Computed values

[r2SCAN meta-GGA] SrGaSi (#187), (11-20)-oriented surface, 4.2 Å thick film: mean distance to the closest neighbouring atom = 2.675 Å, height difference between the highest and lowest nuclei in the film = 2.231 Å, shortest interatomic distance = 2.357 Å
[HSE03] Ba5SrMg4 (P4/mmm), Y substituting for Ba (4-fold site), 1 in 20: electronic density of states near the Fermi level (within about 0.4 eV) = 0.946 states/eV per atom
[r2SCAN meta-GGA] Sr3As2 (Immm), (010) surface, 11.9 Å film: ionisation energy = 3.1 eV
[WC] AuSn4Sb (#15), (110)-oriented surface, 11.4 Å thick film (remark: doubtful: it includes the strain energy of another functional's geometry): γ_surf = 0.4 J/m²